[r2SCAN] (100)-oriented CrB-type VB surface, film 6.0 angstroms in thickness: average nearest-neighbour interatomic distance = 1.948 Å, vertical distance between the film's topmost and bottommost nuclei = 4.488 Å, closest atom–atom distance = 1.710 Å
[RS-DDH] LiNiSO4F (space group P-1), neutral Ni-site vacancy (site 2 of 2), 32 atoms per supercell (remark: doubtful: a hybrid seldom loses a moment, so this one has probably kept a false state from its start): computed largest energy gap near the Fermi level = 2.349 eV, computed occupied-unoccupied gap = 2.255 eV, M_tot per cell = 0.000 μ_B, largest atomic spin magnetic moment = 1.791 μ_B
[PBEsol] Sr3CaAl8 (space group Cm), neutral Al-site vacancy (site 1 of 4), pure-element reservoirs, 36-atom supercell: formation energy E_f = 1.43 eV
[r2SCAN] TiFePt2 (space group P4/mmm), neutral Fe-site vacancy, pure-element reservoirs, 32-atom supercell (remark: doubtful): formation energy E_f = 1.39 eV
[r²SCAN+D3(BJ)] SiSTe (space group P-1), Pb incorporated on the Si sublattice, substituted fraction x = 1/12 (remark: doubtful: it includes the strain energy of another functional's geometry): ΔE_sub = 1.17 eV
[PBEsol] TiIrSi (space group P-62m): electronic density of states near the Fermi level (within about 0.4 eV) = 0.659 states/eV per atom
[LDA] Ta5B2P (space group Fmmm), Hf substituting for Ta (4-fold site), 1 in 20: electronic density of states near the Fermi level (within about 0.4 eV) = 0.232 states/eV per atom
[PBEsol] HfZr2MoC4 (space group C2/m): closest atom–atom distance = 2.218 Å
[r2SCAN] (100)-oriented RbCl3 surface (space group P-1), film 22.0 angstroms in thickness: average nearest-neighbour interatomic distance = 2.546 Å, vertical distance between the film's topmost and bottommost nuclei = 21.05 Å, closest atom–atom distance = 2.262 Å
[r2SCAN] Ni2SiO4 (space group Fd-3m), Cu incorporated on the Ni sublattice, substituted fraction x = 1/8: ΔE_sub = 1.45 eV
[GW (G0W0@r²SCAN)] (001)-oriented beta-NaBH4 surface (space group P42/nmc), film 11.6 angstroms in thickness (remark: doubtful): computed smallest valence-to-conduction band gap at the same k-point = 9.256 eV
[HSE06] CrPt6In (space group P4/mmm), Mn incorporated on the Cr sublattice, substituted fraction x = 1/4: electronic density of states near the Fermi level (within about 0.4 eV) = 0.529 states/eV per atom, DOS spin polarization near E_F = 13.06 %, M_tot per cell = 18.01 μ_B, largest atomic spin magnetic moment = 4.374 μ_B